At the TASK level, the (110) surface plane of Pt3AgGa2 (No. 123) (6.1 Å slab) shows an electronic density of states near the Fermi level (within about 0.2 eV) of 0.272 states/eV per atom.

According to vdW-DF2, the (010) surface plane of Sc3Cu (No. 71) (7.1 Å slab) has a calculated band gap of 0.0 eV.

According to r2SCAN-L, the (100) surface plane of Zr4IrGa (No. 97) (16.5 Å slab) has a vacuum work function of 3.3 eV.

According to r2SCAN+rVV10, S substituting for Se (site 3 of 4) in Li2ZnGeSe4 (Pc) (1 in 16) has a substitution energy E_sub of -0.4 eV.